Calculated properties

Ag1 F2 (Cmce, #64) | PBEsol+U | highest polar longitudinal frequency 498 cm-1
pyrochlore Sm2Tc2O7 | r2SCAN and HSE06 | highest polar longitudinal frequency 702 cm-1